Compound; Space group; Case; Theory; RPBE molecular adsorption energy of CO [eV]
Hf4BN2; R-3m; (0001) facet; RPBE; -2.81
Hf3Al3C5; P6_3/mmc; (0001) facet; RPBE; -1.46
MnP-type MoAs; -; (101) facet; RPBE; -1.38
NdCo2B2; I4/mmm; (001) facet; RPBE; -1.38